First-principles data

AlN, zirconium replacing aluminum complexed with hafnium replacing aluminum (ZrAl–HfAl), charge +1, spin 1/2, about C1 symmetry, nucleus: Al with 4 N at 1.87 to 1.91 Å, 3.09 Å from the atom with the most spin by HSE06 (remark: the isotropic part lacks core polarization) => principal ²⁷Al hyperfine coupling of smallest magnitude 0.35 MHz, principal ²⁷Al hyperfine coupling of second-largest magnitude -9.64 MHz, principal ²⁷Al hyperfine coupling of largest magnitude -9.73 MHz